Computed values

We ran HISS on Al1 Ga3 P3 Sb1 (space group R3m) and found that its theoretical Eg is 1.47 eV.

When ScPt2Zn intermetallic (space group I4/mmm) is calculated with SCAN+rVV10, the DOS within ~0.2 eV of EF is 0.270 states/eV per atom and the average vF is 8.140 10⁵ m/s.

We ran HSE on Bi1 Sb1 Sc2 (space group P63/mmc) (at 2 GPa) (remark: without LO-TO splitting) and found that its ω_max(Γ) is 269 cm^-1.

We ran r²SCAN on Li2AlGaI8 (space group C2) (-1.5% uniaxial strain along [001]) and found that its cell length a is 9.265 Å, its unit cell dimension b is 11.60 Å, its lattice constant c is 9.146 Å, its crystallographic density Dx is 3.802 g/cm^3, its mean distance to the closest neighbouring atom is 2.601 Å and its distance from lithium to the closest atom in its first coordination shell is 2.784 Å.

When rhodium tantalum oxide (RhTaO4) (space group I41md) is calculated with r²SCAN, the heat of formation is -2.18 eV/atom.

We ran DFT-LDA on SnSi5C2 (space group Amm2) and found that its theoretical Eg is 0.00 eV.

When Ni2CuGa intermetallic (space group I4/mmm) is calculated with GGA-PBEsol, the DOS within ~0.2 eV of EF is 0.340 states/eV per atom, the average vF is 6.725 10⁵ m/s, the Voigt–Reuss–Hill shear modulus is 76.38 GPa, the E_VRH is 202.4 GPa, the second-order elastic constant C11 is 273.9 GPa and the second-order elastic constant C12 is 130.4 GPa.

When mercury zinc telluride (HgZnTe2) (space group R3m) is calculated with r²SCAN (remark: doubtful), the lattice thermal conductivity κL along c at 300 K is 1.494 W/mK.

We ran MACE-MPA-0 (machine-learned potential) on sodium actinium lead selenide (NaAcPb2Se4) (space group I4/mmm) and found that its Voigt–Reuss–Hill shear modulus is 21.48 GPa, its E_VRH is 54.94 GPa, its second-order elastic constant C11 is 102.6 GPa, its second-order elastic constant C12 is 17.43 GPa, its second-order elastic constant C13 is 16.20 GPa and its second-order elastic constant C33 is 72.81 GPa.

When Cd2MnCl6 (space group P-31m) is calculated with optPBE-vdW, the effective mass of electrons is 0.62 m0.

We ran GGA-PBEsol on Sr2PdSn3 intermetallic (space group Cm) and found that its bulk modulus B0 is 53 GPa.

When ScPdAg intermetallic (space group P63/mmc) is calculated with WC, the DOS within ~0.2 eV of EF is 0.665 states/eV per atom.

We ran HSE on Na6 O1 Te2 (space group P-3m1) and found that its theoretical minimum vertical band gap is 2.408 eV and its harmonic mean of the directional hole effective masses is 0.995 m0.

When Cs1 I2 O6 Rb1 (space group Pm) is calculated with r²SCAN, the cell volume per atom is 19.7 Å3/atom.

When cesium sodium copper oxide (CsNa2CuO2) (space group I4/mmm) is calculated with GGA-PBEsol, the cell volume per atom is 17.5 Å3/atom.

When silver cadmium indium sulfide (AgCd2InS4) (space group I-42m) (at 1.5 GPa) is calculated with r2SCAN+rVV10, the cell volume per atom is 24.1 Å3/atom.